Q: What does hybrid DFT (HSE06) give for the (11-20) surface of Si2GeSn (R3m) (10.3 Å film, hydrogen-capped)?
A: The electron affinity χ is 3.19 eV.

Task: estimate the PBE+D3(BJ) result for a freestanding sheet of 2H-niobium disulfide (layer count 3).
Answer: DOS within ~0.2 eV of E_F 0.849 states/eV per atom

Task: estimate the hybrid DFT (HSE06) result for a sheet of Sn2SSe3 (Pm) (3 layers).
Answer: theoretical bandgap 1.30 eV

Task: estimate the DFT-LDA result for NaGaTe2 (I-42d).
Answer: mean atomic volume 32.2 Å³/atom

Q: What does DFT-LDA give for InAlSb2 (P3m1)?
A: The theoretical largest energy gap near the Fermi level is 0.206 eV and the theoretical ε(lowest unoccupied) − ε(highest occupied) is 0.206 eV.

Q: What does DFT (PBEsol) give for Pb2TeS (P4/mmm)?
A: The isotropic shear modulus μ (Hill approximation) is 28.30 GPa, the Young's modulus (Voigt–Reuss–Hill average) is 71.30 GPa, the mixing energy relative to PbS and PbTe in the Fm-3m structure is 92.11 meV per atom, the ν_H is 0.260, the polycrystalline longitudinal sound velocity is 3.334 km s⁻¹ and the v_t (polycrystal) is 1.899 km s⁻¹.

Task: estimate the DFT-LDA result for a neutral titanium antisite on the niobium site (Ti_Nb) in TiNb2Al9 (C2/m) (24-atom supercell, referenced to the pure elements).
Answer: defect formation enthalpy ΔH_f 0.05 eV

Task: estimate the PBE0@PBE result for the (11-20) surface of PbCdSSe (R3m) (8.5 Å film).
Answer: IP 6.24 eV

Task: estimate the DFT (PBE) result for a (010)-oriented surface of zirconium germanate (Cmmm) (13.5-Å-thick slab).
Answer: surface formation energy 0.90 J m⁻²

As measured, Si0.70Ge0.30 (alloy, amorphous) has an optical gap of 1.5 eV (film, hydrogenated amorphous alloy).
Q: What does hybrid DFT (HSE06) give for Ge3Si7 (Cm)?
A: The theoretical largest energy gap near the Fermi level is 1.091 eV and the theoretical ε(lowest unoccupied) − ε(highest occupied) is 1.091 eV.

Q: What does rev-vdW-DF2 give for a sheet of SnZnSSe (R3m) (1 layer) (remark: doubtful)?
A: The IP is 5.86 eV.

Q: What does DFT-LDA give for Ca2TeSe (P4/mmm)?
A: The mean atomic volume is 27.5 Å³/atom.